Calculated properties

## an O vacancy with added S near the interface of amorphous SiO2 on amorphous InGaZnO4 (model 2), 1.3 Å into the amorphous InGaZnO4 from interface 2
HISS results
remark: one site in one model; a metastable level in HSE06; includes a wider rearrangement of the stack; its depth differs with its charge; the same calculation in HSE06 missed its lab check
+3/+2 trap level above the valence band edge of amorphous InGaZnO₄: 1.58 eV

## V_O + H near the interface of a-Al₂O₃ on a-InGaZnO₄, a-InGaZnO₄ side of interface 1, d = 2.4 Å
DFT-HSE06 results
remark: one site in one model; a metastable level; the glass itself may hold the carrier; the passivant doesn't stay bonded at the defect; its depth differs with its charge; this method missed its lab check
+2/+1 trap level above the valence band edge of amorphous InGaZnO₄: 0.74 eV